Calculated properties

r2SCAN run on AuIr2Zn3 [C2/m, no. 12] finished: lattice constant a = 4.219 Å, lattice constant b = 12.73 Å, lattice constant c = 3.145 Å
LDA run on TiGeO4 [I-4m2], (100) surface, 5.6 Å film finished: ionization potential = 6.96 eV